Simulation summary

When Sr substituting for Gd in GdNiO3 (R-3c) (1 in 8) is calculated with HSE06, the largest spin moment on one atom is 6.941 μB.
We ran HISS on the (100) surface of La2FeAlO6 (I4/m) (5.4 Å film) (remark: not the ground state; doubtful: the result may have an error that comes from the set-up or the analysis) and found that its largest spin moment on one atom is 4.043 μB.
We ran r2SCAN+rVV10 on Li2RuBr6 (R-3) and found that its largest spin moment on one atom is 1.430 μB.
We ran HSE06 on Mn5PtNi6 intermetallic (Pmmm, no. 47) and found that its largest spin moment on one atom is 4.037 μB.
We ran MS0 on a (110) slab of potassium manganese hydride (K2MnH6) (Fm-3m, no. 225) (8.6-Å-thick slab) and found that its largest spin moment on one atom is 3.004 μB.
When K5CoSeO2 (P4/mmm) is calculated with vdW-DF-C09, the largest spin moment on one atom is 1.651 μB.
When a substitutional Mn impurity at the Nb site (Mn_Nb) in rhombohedral potassium niobate (R3m, no. 160) (1 out of 7) is calculated with PBEsol+SOC, the largest spin moment on one atom is 2.562 μB and the largest orbital moment on one atom, in size is 0.028 μB.
When a neutral Sn vacancy in Sr2SnO4 (Pbam) (28-atom cell) is calculated with r²SCAN, the largest spin moment on one atom is 0.849 μB.